Calculated properties

With ωB97M-V//ωB97X-D3(BJ), we obtain for gaseous CoF2(OH) (name: difluoro(hydroxo)cobalt) (remark: not checked against measurements) an ionization energy without geometry relaxation of 12.01 eV, a vertical first electron affinity of 2.85 eV, an adiabatic electron affinity EA_ad of 3.38 eV and a VDE (anion) of 3.95 eV.